crystal & symmetry & functional & remark & result \\
\hline
Tm4Ge3Si & Pmm2, No. 25 & r²SCAN & 4f moments left out & magnetic moment per atom 0.00 Bohr magnetons per atom \\
α-TiNBr & Pmmn, No. 59 & r²SCAN+D4 & - & ρ 4.25 g cm⁻³; decomposition energy (negative if stable) -40 meV/atom \\